Calculated properties

According to r2SCAN-D4//ωB97X-D3(BJ), the gas-phase dissociative ionization e⁻ + MoCl5(NH2) → MoCl4(NH2)⁺ + Cl + 2 e⁻ (remark: not checked against measurements) has a thermochemical onset at 0 K of 10.11 eV.

At the PBE0-D3(BJ)//ωB97X-D3(BJ) level, the gas-phase dissociative ionization e⁻ + Hf(CF3)(OMe)3 → Hf(OMe)3⁺ + CF3 + 2 e⁻ (remark: not checked against measurements) shows a thermochemical onset at 0 K of 9.31 eV.

According to B2GP-PLYP-D3(BJ)//ωB97X-D3(BJ), the production of NH$_{2}$⁻ plus Ge(NH$_{2}$)$_{2}$ by dissociative attachment of a free electron to vapor-phase Ge(NH$_{2}$)$_{3}$ (remark: not checked against measurements) has a thermochemical onset at 0 K of 0.79 eV.

According to CCSD(T)//ωB97X-D3(BJ), the gas-phase dissociative electron attachment e⁻ + CH2SH → H2CS⁻ + H (parent molecule: sulfanylmethyl radical) (remark: not checked against measurements) has a thermochemical onset at 0 K of 1.35 eV.

At the B2GP-PLYP-D3(BJ)//ωB97X-D3(BJ) level, the gas-phase dissociative electron attachment e⁻ + tBuBr → tBu⁻ + Br (parent molecule: tert-butyl bromide) (remark: not checked against measurements) shows a thermochemical onset at 0 K of 3.04 eV.

According to B2GP-PLYP-D3(BJ)//ωB97X-D3(BJ), the gas-phase dissociative ionization e⁻ + SiH(NEt2)2 → SiH(NEt2)⁺ + NEt2 + 2 e⁻ (remark: not checked against measurements) has a thermochemical onset at 0 K of 9.91 eV.

At the r2SCAN-D4//ωB97X-D3(BJ) level, the Rh(CO)$_{2}$⁺ + CO + 2e⁻ channel in electron ionization of gas-phase Rh(CO)$_{3}$ (remark: not checked against measurements; a ground state's spin is unsure) shows a thermochemical onset at 0 K of 9.60 eV.

At the ωB97M-V//ωB97X-D3(BJ) level, the gas-phase dissociative electron attachment e⁻ + SiMe2Et → SiMe2 + C2H5⁻ (remark: not checked against measurements) shows a thermochemical onset at 0 K of 2.63 eV.